Compound	Case	Functional	Remark	Result
gaseous BOBr	name: bromooxoboron	G0W0@ωB97X-D3(BJ)//ωB97X-D3(BJ)	not checked against measurements	binding energy of occupied level 5 (counted from the highest, with levels of like energy grouped) 26.2 eV; binding energy of occupied level 6 (counted from the highest, with levels of like energy grouped) 31.0 eV
gaseous BH(NH3)	name: amminehydridoboron	G0W0@ωB97X-D3(BJ)//ωB97X-D3(BJ)	not checked against measurements; a ground state's spin is unsure	binding energy of occupied level 5 (counted from the highest, with levels of like energy grouped) 30.5 eV
gaseous CHF3	name: trifluoromethane	G0W0@ωB97X-D3(BJ)//ωB97X-D3(BJ)	not checked against measurements	binding energy of occupied level 5 (counted from the highest, with levels of like energy grouped) 20.6 eV; binding energy of occupied level 6 (counted from the highest, with levels of like energy grouped) 21.1 eV; binding energy of occupied level 7 (counted from the highest, with levels of like energy grouped) 24.5 eV; binding energy of occupied level 8 (counted from the highest, with levels of like energy grouped) 39.0 eV; binding energy of occupied level 9 (counted from the highest, with levels of like energy grouped) 41.4 eV